DFT results

formula; functional; result
face-centered cubic Au(100) with a cubic LaSb(100) overlayer; r²SCAN+rVV10; "work of separation 1.81 J/m²; shortest distance across 2.81 Å; contact potential -1.25 eV"
GaP₁₋ₓSbₓ (x = 0.0625)/GaP heterojunction, strained to GaP (001); HSE06 with spin–orbit coupling; "electron barrier from the first layer into the second 0.0527 eV; hole barrier from the first layer into the second 0.274 eV; calculated first layer's gap 1.89 eV; calculated second layer's gap 2.22 eV"
ML GeSe contacted by TaS₂; r²SCAN+rVV10; "unrelaxed work of separation 0.410 J/m²; spacing 3.09 Å; work function of the contact 6.07 eV; change of vacuum level on adding the sheet -0.875 eV"
Cr(110) bonded to YVO₄(100); r²SCAN+rVV10 with HSE06 band edges; electron barrier 0.438 eV
trigonal CaI₂(0001) with a fcc Cu(111) overlayer; r²SCAN+rVV10; "shortest distance across 2.99 Å; interface dipole 1.21 eV"
Pnma SnS(100) on R-3m KDyS2(10-14), fit 2; r²SCAN+rVV10; "work of separation 0.389 J/m²; shortest distance across 2.96 Å; interface dipole 0.441 eV"
Si₁₋ₓGeₓ (x = 0.21875)/Si₁₋ₓGeₓ (x = 0.09375) heterojunction, strained to Si (001); HSE06 with spin–orbit coupling; "electron barrier from the first layer into the second -0.0399 eV; hole barrier from the first layer into the second 0.130 eV; calculated first layer's gap 0.956 eV; calculated second layer's gap 1.05 eV"
Fm-3m NbN(100) on P42/mnm MgSb2O6(100); r²SCAN+rVV10; "shortest distance across 1.75 Å; interface dipole -2.85 eV"
I4/mmm Bi2O2Se(101) on Immm Na2PtO2(011); r²SCAN+rVV10; "work of separation 0.881 J/m²; shortest distance across 2.25 Å; interface dipole 1.34 eV"
cubic CaO(100) with a monoclinic Ag₂SiS₃(001) overlayer; r²SCAN+rVV10 with HSE06 band edges; "valence offset (film less substrate) 0.120 eV; conduction offset (film less substrate) -2.68 eV"
P63mc CdS(11-20) on P3221 SiO2(01-11); r²SCAN+rVV10 with HSE06 band edges; "valence offset (film less substrate) 2.30 eV; conduction offset (film less substrate) -3.37 eV"
tetragonal FePt(100) with an orthorhombic TiSi(001) overlayer; r²SCAN+rVV10; "work of separation 3.97 J/m²; shortest distance across 2.23 Å; contact potential -0.653 eV"